When the reaction of HCl with GeH₂(SiH₃)–OH (model compound for SiGe) that cleaves the Ge–O linkage in aqueous solution (microsolvated by 3 additional H2O, c(preassociated etchant) = 1 mol/L, associative path) is calculated with PBE0-D3(BJ)/SMD//B3LYP-D4 (remark: this method missed its lab check; the change with temperature is unreliable), the log10 of the per-bond transition state theory rate in s⁻¹ at 80 °C with 1 M preformed etchant complex is 7.9. When a single Ta adatom on Mo(110) is calculated with r2SCAN+rVV10, the shortest distance to an Mo atom at the most stable adsorption site is 2.48 Å, the height above the topmost atom of the clean surface at the most stable adsorption site is 1.89 Å, the q_Bader at the most stable adsorption site is 0.25 e and the absolute Hirshfeld spin moment of the adatom at its most stable site is 0.00 μB. We ran r2SCAN with half a core hole on an O atom (of a hydroxyl; neighbours Ga at 1.93 Å (which has 4 O), In at 2.28 Å (6 O); H at 1.010 Å; 1.01 Å from the defect) at interstitial H (charge +1; as a hydroxyl; nearest metals Ga at 2.4 Å, In at 2.7 Å, Ga at 2.8 Å, In at 2.8 Å and In at 2.8 Å) in amorphous mixed oxide of indium, gallium and zinc in the atomic proportions 4:2:3 (smeared by 1 eV, energy axis anchored to the peak position measured for ZnO) (remark: such values missed their lab check; a learned potential made the glass) and found that its photon energy at which the O K-edge absorption cross section first reaches 0.25 Mb is 533.09 eV, its O K-edge XAS centroid (528–548 eV) is 539.89 eV, its O K-edge XANES peak energy (peak 1 of 2) is 535.7 eV and its position of the 2nd of 2 oxygen K-edge absorption peaks is 539.8 eV. When the adsorbed product of the step RuCp2 → Ru(C5H5)* + C5H5* on Ru(0001), with a quarter layer of O in hcp hollows (2×2) (coverage 0.99 per nm²) is calculated with r2SCAN on r2SCAN+rVV10 geometries (remark: the product may have lower forms), the post-adsorption work function φ is 3.92 eV. We ran CCSD(T) with measured sublimation enthalpies on the reaction Ir(acac)(CO)2(g) + 6 O2(g) → Ir(s) + 7 CO2(g) + 3/2 H2(g) + 2 H2O(g) (acac: acetylacetonate) and found that its ΔHr at 298 K is -26.61 eV. When the gas-phase dissociation AsCl2(OtBu) → AsCl(OtBu) + Cl is calculated with r2SCAN-D4//ωB97X-D3(BJ) (remark: not checked against measurements), the bond dissociation energy D_0 is 3.32 eV. When the gas-phase dissociative ionization e⁻ + BMe(NMe3) → BMe⁺ + NMe3 + 2 e⁻ is calculated with CCSD(T)//ωB97X-D3(BJ) (remark: not checked against measurements), the 0 K thermochemical threshold energy is 9.42 eV. When Zr(OMe)4 adsorbed on hydroxylated α-Al2O3(0001), with 15.3 bridging OH per nm² (0.73 intact molecules per nm²) is calculated with RPBE-D3//r2SCAN+rVV10 (remark: not checked against measurements; counts from the monomer, though the vapour can be largely dimers), the adsorption energy, negative when adsorption is favourable is -1.52 eV. We ran DFT-HSE06 on a Sn dopant on a Ga site neighboring a Ga-site vacancy in wurtzite GaN (μ_tot(q = +1) = 3 μB, μ_tot(q = 0) = 2 μB) (remark: the spin is unsure; such values missed their lab check) and found that its spectral width of the emission at T = 0 K (e⁻ capture, initial q = +1) is 0.34 eV. We ran PBEsol + Boltzmann transport with a constant mean free path on Li₈Pb₃ (space group R3̄m) (r2SCAN-relaxed structure) (remark: the same calculation in r2SCAN missed its lab check; so anisotropic that a polycrystal's value can lie far from the mean) and found that its ordinary low-field Hall coefficient RH for B ∥ a at 295 K (negative for electrons) is 0.548 ×10⁻¹⁰ m³/C, its weak-field ordinary Hall constant at 295 K for a c-axis field (positive if hole-like) is 5.27 ×10⁻¹⁰ m³/C and its directionally averaged low-field Hall coefficient R0 at T = 295 K is 2.12 ×10⁻¹⁰ m³/C. We ran DFT-PBEsol on polar orthorhombic (Pca21) ZrO2 (clamped to the polar phase's (111) plane at -1% biaxial strain, in its own lowest orientation) (remark: not checked against measurements) and found that its energy above the polar Pca2_1 film is -0.1 meV per formula unit. When V_O + N near the interface of a-Al₂O₃ on a-InGaZnO₄ (5.1 Å into the a-Al₂O₃ from interface 1) is calculated with DFT-r2SCAN (remark: one site in one model; the same calculation in HSE06 missed its lab check), the (+1/0) charge transition level above the VBM of amorphous InGaZnO₄ is 0.54 eV and the (0/-1) charge transition level above the VBM of amorphous InGaZnO₄ is 1.33 eV. When an O vacancy holding one H in amorphous In-Zn oxide (In:Zn = 5:1) (mean over sites) is calculated with r2SCAN + transition-state theory (remark: a learned potential made the glass; not checked against measurements; in r2SCAN it would probably ionise first at some sites), the log10 hopping rate [s⁻¹], metal-bound H to OH, lowest-Ea hop, charge state +1, 100 °C is -0.4, the log10 hopping rate [s⁻¹], metal-bound H to OH, lowest-Ea hop, charge state +1, 250 °C is 3.4 and the log10 hopping rate [s⁻¹], metal-bound H to OH, lowest-Ea hop, charge state +1, 400 °C is 5.6. When a surface Si atom (bonded to 4 Ni and Si, and to Cl of the adsorbate; level with the adsorbate-free surface's top heavy atom; one of 2 alike) beside intact adsorbed TiCl4 on pristine (010) facet of Pnma NiSi (smallest lattice constant b) (0.89 nm⁻² coverage) is calculated with r2SCAN on r2SCAN+rVV10 geometries (remark: the thin slab distorts; the surface is metastable, as it has a lower form; may be in another magnetic state; at best metastable, as a reacted form is lower), the ground-state QTAIM charge of Si is 0.71 e, the Bader charge on Si in the core-hole state, including the charge of the hole is -0.05 e and the CLS_max − CLS_min for Si 2p3/2 over like atoms (initial state) is 0.11 eV. When the band of the symmetric C-H stretch of CH3 bonded to N (6 modes per cell) at the reacting site after the step Si-H* + Hf(NMe2)4 → Si-Hf(NMe2)3* + HNMe2 on H-saturated Si₀.₅Ge₀.₅(100)-(2×1) with one H per dimerized surface atom (lateral cell size 1.2 nm²) is calculated with DFT-PBEsol (remark: not checked against measurements; one random arrangement of the alloy; the product may have lower forms; rough, from few k-points), the infrared band strength per cell, summed over the two in-plane axes is 490 km/mol. When wurtzite Al0.67Sc0.33N with La on 8.33% of the cation sites ((0001) film at -1% biaxial strain, one quasi-random Al28Sc16La4N48 cell, uniform polarization reversal through the layered hexagonal structure) is calculated with HSE06 on r2SCAN+rVV10 geometries, the computed energy band gap (at the transition state) is 2.17 eV.